According to rev-vdW-DF2, CH3CH2CH2CH3 adsorbed on the Rh(100) surface (remark: this method missed its lab check on binding energies) has a harmonic free energy of adsorption at 10 Pa (200 °C) of 0.54 eV, a harmonic free energy of adsorption at 10 Pa (300 °C) of 0.77 eV and a harmonic free energy of adsorption at 10 Pa (400 °C) of 0.99 eV.
According to rev-vdW-DF2, NO(ads) on RuAl(110) with Al/Ru termination (remark: this method missed its lab check on binding energies) has a harmonic free energy of adsorption at 10 Pa (200 °C) of -1.66 eV, a harmonic free energy of adsorption at 10 Pa (300 °C) of -1.42 eV and a harmonic free energy of adsorption at 10 Pa (400 °C) of -1.19 eV.
At the r2SCAN+rVV10//rev-vdW-DF2 level, Al(N(CH3)2)2(dmap) adsorbed on Al-terminated Ni2Al3(10-11) (dmap: 1-dimethylamino-2-propoxide) (remark: the same calculation in rev-vdW-DF2 missed its lab check on binding energies) shows a harmonic free energy of adsorption at 10 Pa (200 °C) of -1.53 eV, a harmonic free energy of adsorption at 10 Pa (300 °C) of -1.19 eV and a harmonic free energy of adsorption at 10 Pa (400 °C) of -0.86 eV.
At the RPBE//rev-vdW-DF2 level, AlHCl2 adsorbate on Al/Cu-terminated θ-phase CuAl2(101) (remark: the same calculation in rev-vdW-DF2 missed its lab check on binding energies) shows a harmonic free energy of adsorption at 10 Pa (200 °C) of 0.52 eV, a harmonic free energy of adsorption at 10 Pa (300 °C) of 0.78 eV and a harmonic free energy of adsorption at 10 Pa (400 °C) of 1.03 eV.
According to optB88-vdW//rev-vdW-DF2, AlH2(EtCp) adsorbed on Al-terminated NiAl(100) (remark: the same calculation in rev-vdW-DF2 missed its lab check on binding energies; an adsorbate's ring lies on the surface, and has nearly left its metal) has a harmonic free energy of adsorption at 10 Pa (200 °C) of -1.96 eV, a harmonic free energy of adsorption at 10 Pa (300 °C) of -1.62 eV and a harmonic free energy of adsorption at 10 Pa (400 °C) of -1.28 eV.
According to optB88-vdW//rev-vdW-DF2, ZrBr4 on Al-terminated D0₂₃-ZrAl3(110) (remark: the same calculation in rev-vdW-DF2 missed its lab check on binding energies) has a harmonic free energy of adsorption at 10 Pa (200 °C) of -1.11 eV, a harmonic free energy of adsorption at 10 Pa (300 °C) of -0.83 eV and a harmonic free energy of adsorption at 10 Pa (400 °C) of -0.56 eV.
At the r2SCAN+rVV10//rev-vdW-DF2 level, cyclo[CH2CH2CH2CHCH] adsorbed on Al/Cu-terminated η2-CuAl(001) (axes b < c < a) (remark: the same calculation in rev-vdW-DF2 missed its lab check on binding energies) shows a harmonic free energy of adsorption at 10 Pa (200 °C) of 0.05 eV, a harmonic free energy of adsorption at 10 Pa (300 °C) of 0.32 eV and a harmonic free energy of adsorption at 10 Pa (400 °C) of 0.59 eV.